Simulation summary

At the r2SCAN level, the (110) surface of MoMn2Al [P4/mmm] (6.2 Å film) (remark: doubtful) shows a surface energy of 1.90 J m⁻².